DFT results

- gaseous MoBr2(CO)4, name: dibromotetracarbonylmolybdenum: r²SCAN-D4//ωB97X-D3(BJ) (remark: the singlet is spin-contaminated, so the true gap is probably about twice this) electronic energy of the singlet relative to the triplet 0.21 eV
- gaseous IrF, name: iridium monofluoride: r²SCAN-D4//ωB97X-D3(BJ) (remark: the singlet is spin-contaminated, so the true gap is probably about twice this) electronic energy of the singlet relative to the triplet 0.35 eV
- gaseous Nb(NtBu)H2⁺, triplet, rearranged, cation of: (tert-butylimido)dihydridoniobium: PBE0-D3(BJ)//ωB97X-D3(BJ) (remark: a ground state's spin is unsure) electronic energy of the singlet relative to the triplet 0.21 eV
- gaseous ZrCl2I⁻, triplet, anion of: dichloroiodozirconium: B2GP-PLYP-D3(BJ)//ωB97X-D3(BJ) (remark: the singlet is spin-contaminated, so the true gap may differ much; a ground state's spin is unsure) electronic energy of the singlet relative to the triplet 0.07 eV
- gaseous MoCpF2⁻, triplet, anion of: (cyclopentadienyl)difluoromolybdenum: PBE0-D3(BJ)//ωB97X-D3(BJ) electronic energy of the singlet relative to the triplet 0.29 eV, electronic energy of the quintet relative to the triplet 0.43 eV
- gaseous TiClBr, name: bromochlorotitanium: r²SCAN-D4//ωB97X-D3(BJ) (remark: the singlet is spin-contaminated, so the true gap is probably about twice this) electronic energy of the singlet relative to the triplet 0.47 eV
- gaseous RuMe2, name: dimethylruthenium: PBE0-D3(BJ)//ωB97X-D3(BJ) (remark: the singlet is spin-contaminated, so the true gap is probably about twice this) electronic energy of the singlet relative to the triplet 0.35 eV
- gaseous Ge(SiH3)⁻, triplet, anion of: (silyl)germanium: ωB97M-V//ωB97X-D3(BJ) (remark: the singlet is spin-contaminated, so the true gap is probably about twice this) electronic energy of the singlet relative to the triplet 0.22 eV
- gaseous Rh(NH3)⁺, triplet, cation of: amminerhodium: B2GP-PLYP-D3(BJ)//ωB97X-D3(BJ) (remark: the singlet is spin-contaminated, so the true gap is probably about twice this) electronic energy of the singlet relative to the triplet 0.35 eV
- gaseous Nb(O)Me, name: methyloxoniobium: r²SCAN-D4//ωB97X-D3(BJ) (remark: the singlet is spin-contaminated, so the true gap is probably about twice this) electronic energy of the singlet relative to the triplet 0.22 eV
- gaseous RuH⁻, triplet, anion of: ruthenium monohydride: ωB97M-V//ωB97X-D3(BJ) (remark: the singlet is spin-contaminated, so the true gap is probably about twice this; spin-contaminated) electronic energy of the singlet relative to the triplet 0.50 eV
- gaseous TaMeCl⁺, triplet, cation of: chloro(methyl)tantalum: B2GP-PLYP-D3(BJ)//ωB97X-D3(BJ) (remark: the singlet is spin-contaminated, so the true gap is probably about twice this) electronic energy of the singlet relative to the triplet 0.15 eV
- gaseous MoCl5(AsH3)⁻, triplet, anion of: (arsine)pentachloromolybdenum: ωB97M-V//ωB97X-D3(BJ) (remark: the singlet is spin-contaminated, so the true gap is probably about twice this) electronic energy of the singlet relative to the triplet 0.35 eV
- gaseous CoBr(CO)3, name: bromotricarbonylcobalt: ωB97M-V//ωB97X-D3(BJ) (remark: a ground state's spin is unsure) electronic energy of the singlet relative to the triplet 0.53 eV
- gaseous TiF⁺, triplet, cation of: titanium monofluoride: ωB97M-V//ωB97X-D3(BJ) (remark: the singlet is spin-contaminated, so the true gap is probably about twice this) electronic energy of the singlet relative to the triplet 0.43 eV
- gaseous TaCl3I⁻, triplet, anion of: trichloroiodotantalum: PBE0-D3(BJ)//ωB97X-D3(BJ) (remark: the singlet is spin-contaminated, so the true gap is probably about twice this) electronic energy of the singlet relative to the triplet 0.28 eV
- gaseous RhMeF⁻, triplet, anion of: fluoro(methyl)rhodium: B2GP-PLYP-D3(BJ)//ωB97X-D3(BJ) (remark: the singlet is spin-contaminated, so the true gap is probably about twice this) electronic energy of the singlet relative to the triplet 0.46 eV
- gaseous TeF⁺, triplet, cation of: tellurium monofluoride: r²SCAN-D4//ωB97X-D3(BJ) (remark: the singlet is spin-contaminated, so the true gap is probably about twice this) electronic energy of the singlet relative to the triplet 0.35 eV
- gaseous NiCpF, name: (cyclopentadienyl)fluoronickel: B2GP-PLYP-D3(BJ)//ωB97X-D3(BJ) (remark: the singlet is spin-contaminated, so the true gap is probably about twice this) electronic energy of the singlet relative to the triplet 0.58 eV
- gaseous V(NH2)4⁻, triplet, anion of: tetraamidovanadium: B2GP-PLYP-D3(BJ)//ωB97X-D3(BJ) (remark: the singlet is spin-contaminated, so the true gap is probably about twice this) electronic energy of the singlet relative to the triplet 0.57 eV
- gaseous MoCl5(NHMe2)⁻, triplet, anion of: pentachloro(dimethylamine)molybdenum: r²SCAN-D4//ωB97X-D3(BJ) (remark: the singlet is spin-contaminated, so the true gap is probably about twice this) electronic energy of the singlet relative to the triplet 0.38 eV
- gaseous NI2⁺, triplet, cation of: nitrogen diiodide: ωB97M-V//ωB97X-D3(BJ) (remark: the singlet is spin-contaminated, so the true gap may differ much; a ground state's spin is unsure) electronic energy of the singlet relative to the triplet 0.07 eV
- gaseous IrHCl⁺, triplet, cation of: chlorohydridoiridium: PBE0-D3(BJ)//ωB97X-D3(BJ) (remark: the singlet is spin-contaminated, so the true gap is probably about twice this) electronic energy of the singlet relative to the triplet 0.28 eV
- gaseous TiOF⁻, triplet, anion of: fluorooxotitanium: PBE0-D3(BJ)//ωB97X-D3(BJ) (remark: the singlet is spin-contaminated, so the true gap may differ much; a ground state's spin is unsure) electronic energy of the singlet relative to the triplet 0.10 eV